Computed values

[RPBE//rev-vdW-DF2] elementary step *Hf(NH)I4 → *Hf(HI)NI3 on the Hf/N-terminated (100) surface of HfN (remark: this method puts whole depositions too far uphill): reaction energy for separately adsorbed reactants and products = 1.97 eV
[r2SCAN+rVV10] Al-adatom (2 × 2) structure of the clean AlN(0001) surface, reaction SiH2Cl2(g) → SiH2Cl* + Cl* (dissociative adsorption; SiH2Cl goes to the Al rest atom and Cl to the Al adatom) at an adatom and the nearest rest atom (bare Al and bare Al), 1.00 nm² supercell (remark: not checked against measurements; other bonds change too; the product isn't quite the equation's): reaction energy ΔE_r with respect to the isolated reactants = -3.50 eV
[RPBE//rev-vdW-DF2] cleavage of CH3NCH* into CH2NCH* and H* on Al/Cu-terminated η2-CuAl(001) (setting with b shortest and a longest) (remark: not checked against measurements): reaction energy for separately adsorbed reactants and products = 0.58 eV
[rev-vdW-DF2] NH3* → NH2* + H* on EtCp-precovered Rh(111) (1.9 EtCp/nm²), surface cell area 1.57 nm² (remark: not checked against measurements): reaction energy for separately adsorbed reactants and products = -0.02 eV
[optB88-vdW//rev-vdW-DF2] cyclo[C(CHCH2)CHCHCHCH]* → cyclo[C(CHCH2)CCHCHCH]* + H* on the Al-terminated (100) surface of NiAl (remark: not checked against measurements): reaction energy for separately adsorbed reactants and products = 0.21 eV
[rev-vdW-DF2] ring-opening reaction of cyclo[C(CH2C)CHCHCHCH]* to adsorbed CHCHCHCHCCH2C over Ir(100) (remark: not checked against measurements): reaction energy for separately adsorbed reactants and products = 0.38 eV
[r2SCAN+rVV10//rev-vdW-DF2] the reaction SiCl2CH3* → SiClCH3* + Cl* on Ni/Si-terminated NiSi(010) (axes b < a < c) (remark: not checked against measurements): reaction energy for separately adsorbed reactants and products = -0.75 eV
[rev-vdW-DF2] reaction Al(acac)Cl2* → Al(acac)Cl* + Cl* on Al/Cu-terminated θ-CuAl2(101), acac: acetylacetonate (remark: this method puts whole depositions too far uphill): reaction energy for separately adsorbed reactants and products = -0.45 eV
[optB88-vdW//rev-vdW-DF2] Mo(CO)5(ads) → Mo(CO)4(ads) + CO(ads) on Mo/Si-terminated t-MoSi2(110) (remark: this method puts whole depositions too far uphill; a pose with a barely broken bond is lower; a ligand is bound by another atom than usual): reaction energy for separately adsorbed reactants and products = -1.26 eV
[r2SCAN+rVV10] amorphous SiBCN with 8% H (modelled as Si28B24N54C8H10), reaction B-C + HBr → B-Br + H-C of one molecule with one B-C bond, at one 1.65 Å bond picked as typical, with the attacked B bonded to 2 N and 1 C, and the leaving C to 3 B and 1 Si at angles of 103°, 113° and 117° to the bond (remark: this method missed its lab check on reaction energies; the glass is a bond-switching model; this glass's gap and easiest reactions may be those of defects; the molecule splits at another bond first): reaction energy relative to the gas-phase molecule and the pristine glass (negative = exothermic) = -0.86 eV
[rev-vdW-DF2] *BH2 → *BH + *H over Pt(111) (remark: not checked against measurements): reaction energy for separately adsorbed reactants and products = -0.72 eV
[optB88-vdW//rev-vdW-DF2] cleavage of CH3C(O)CC(CH3)O* into CH3CCC(CH3)O* and O* on RhAl(110) with Al/Rh termination and 5.9 preadsorbed O per nm², surface cell area 1.01 nm² (remark: not checked against measurements; the surface itself rearranges): reaction energy for separately adsorbed reactants and products = -0.47 eV
[PBE0-D3(BJ) on r2SCAN+rVV10 geometries] non-crystalline As2Se3, reaction As-Se + NH3 → As-NH2 + H-Se of one molecule with one As-Se bond, attack on As bonded to 3 Se, cleaving one typical 2.41 Å bond to Se that bridges 2 As at 94° (remark: the same calculation in r2SCAN+rVV10 missed its lab check on reaction energies; a learned potential made the glass): reaction energy relative to the gas-phase molecule and the pristine glass (negative = exothermic) = 1.19 eV
[HSE06-D3(BJ)//r2SCAN+rVV10] fluorinated (010)-oriented beta-phase Ga2O3, fluorine areal density 11.6×10¹⁴ cm⁻², ligand transfer F* + NbCl5 → Cl* + NbFCl4, which hands Cl to a top Ga atom (originally bonded to 3 F and 2 O), 1.37 nm² surface cell (remark: not checked against measurements; the ligand ends on another atom; the surface is metastable, as it has a lower form): reaction energy from the most stable bound state found to the separated products = 2.03 eV
[RPBE//rev-vdW-DF2] reaction Ti(N(CH3)2)* + H* → Ti* + HN(CH3)2* on Si/Ti-terminated Ti5Si3(0001) (remark: this method puts whole depositions too far uphill; the program warned about an electronic state): reaction energy for separately adsorbed reactants and products = 1.18 eV
[rev-vdW-DF2] CO* → C* + O* reaction on the mixed cobalt/silicon-terminated CoSi(100) carrying 3.4 CO nm⁻², surface cell area 1.17 nm² (remark: not checked against measurements; the surface itself rearranges): reaction energy for separately adsorbed reactants and products = 1.41 eV
[HSE06-D3(BJ)//r2SCAN+rVV10] mono-H-terminated Si(100)-(2×1) (one H bonded to each dimer atom), etch step F2(g) → 2 F (together on a further Si), with the surface's Si-Si and Si-H parted, and Si-H formed (the first reaction of F2 near the Si-Si dimer bond of (*Si)2(*SiH)SiF), 1.18 nm² surface cell (remark: not checked against measurements; other bonds change too): reaction energy referenced to the separated reactants = -7.29 eV
[HSE06-D3(BJ)//r2SCAN+rVV10] diamond(100)-(2×1), with one H on each dimer atom, etch step (*C)2(*CH)CH + Cl2(g) → (*C)2CHCl + *CHCl (Cl2 breaking the C-C dimer bond), 1.01 nm² cell (remark: not checked against measurements): reaction energy referenced to the separated reactants = 1.76 eV, lowest reaction energy found among the sites, separated reactants to product = 1.07 eV
[r2SCAN+rVV10//rev-vdW-DF2] splitting of Si3H8* into SiH3SiH2* and SiH3* on the silicon-terminated (111) face of CoSi2 already carrying 5.4 adsorbed cobalt atoms per square nanometer, surface cell area 1.12 nm² (remark: not checked against measurements; may include the slab's own magnetism; a pose with a barely broken bond is lower; an adsorbed state may be short-lived; it may split as it lands): reaction energy for separately adsorbed reactants and products = -2.71 eV
[RPBE//r2SCAN+rVV10] amorphous Si2N2O with 1.7 NH2, 3.4 OH and 3.4 NH per nm², etch step (*N)(*O)2Si(NH2) + HF(g) + NH3(g) → (*N)(*O)SiF(NH2) + *OH + NH3(g) (HF breaking the Si-O back bond, with NH3 as the proton's relay), at the Si that starts bonded to O at 1.63, O at 1.64, N at 1.71 and N at 1.72 Å, whose 1.63 Å bond breaks, 1.18 nm² cell (remark: not checked against measurements; its edge-sharing tetrahedra may be unusually reactive; one patch of a glass that a learned potential made; one site of one small amorphous model; the surface is metastable, as it has a lower form): E(separated products) − E(separated reactants) = 0.13 eV, reaction energy from separated reactants to adsorbed products = -0.27 eV
[rev-vdW-DF2] reaction AlH(CH3)2* → AlH(CH3)* + CH3* on Al-terminated RuAl(100) precovered with 1.9 tmm per nm², 1.07 nm² cell, tmm: trimethylenemethane (remark: this method puts whole depositions too far uphill): reaction energy for separately adsorbed reactants and products = 0.40 eV
[rev-vdW-DF2 on r2SCAN+rVV10 geometries] non-crystalline sp² BN, reaction B-N + HCl → B-Cl + H-N of one molecule with one B-N bond, 3-bond average, typical sites (remark: the same calculation in r2SCAN+rVV10 missed its lab check on reaction energies; the glass is a bond-switching model; many such bonds gave no path): reaction energy relative to the gas-phase molecule and the pristine glass (negative = exothermic) = 0.39 eV
[RPBE//r2SCAN+rVV10] clean Si0.75Ge0.25(001)-2×1, strained to the lattice of Si (−1.0%), reaction Sn (adatom) + Si (top layer) → Sn (top layer) + Si (adatom) (an adatom's exchange into the top layer), 2.36 nm² cell (remark: not checked against measurements; one random arrangement of the alloy): reaction energy ΔE = 0.25 eV
[rev-vdW-DF2] *CH3CH2OH → *CH3CH2O + *H on CH2CHCH2*-precovered Ru(0001), 2.9 CH2CHCH2* nm⁻², surface cell area 1.02 nm² (remark: not checked against measurements): reaction energy for separately adsorbed reactants and products = -0.75 eV